Simulation summary

With RPBE on rescaled rev-vdW-DF2 geometries, we obtain for W in place of one Cu atom 1.8 Å below the Cu(100) surface (remark: the same calculation in rev-vdW-DF2 missed its lab check on pure metals) a W_Cu defect formation energy with chemical potentials from solid W and solid Cu of 2.03 eV and an energy of segregation from the corresponding site 5.4 Å deep to this site (negative if favorable) of 0.00 eV.
Calculations on an In atom (bonded to 6 O at 2.11 to 2.30 Å) in amorphous oxide of In and Zn in the atomic ratio 1:1 (non-defective cell, melt-quench realization 2) with HSE06 on r²SCAN geometries (remark: such values missed their lab check, which had only other elements; a learned potential made the glass) yield a ¹¹⁵In nuclear quadrupole coupling constant (C_Q) of 181 MHz.
With r²SCAN+rVV10, we obtain for In-doped wurtzite Al0.83Sc0.17N with In on 16.7% of cation sites (zero external stress, random alloy modelled by one Al32Sc8In8N48 SQS) an average Z*_Born(N) for directions perpendicular to c of -2.68 e and a mean Z*33 of N (3 ∥ c) of -2.83 e.
With r²SCAN+rVV10, we obtain for the reaction MoCl5 → MoCl4* + Cl* at a full inhibitor layer of butanoic acid (bound by nPrCOOH → C4H7O* + O* + ½ H2; 3.9 per nm²), less one molecule per cell, on bare Mo(110) surface (supercell area of 1.54 nm²) (remark: not checked against measurements; other bonds change too) an apparent activation energy relative to the separated reactants of -3.19 eV and a reaction energy from the separated reactants to the adsorbed products of -3.71 eV.